- RbClF (I4/mmm): PET-MAD-S 1.6 (machine-learned potential) incompressibility 23 GPa
- ScHfSi (Ima2): r2SCAN meta-GGA D(E) averaged from about 0.2 eV below to about 0.2 eV above E_F 1.014 states/eV per atom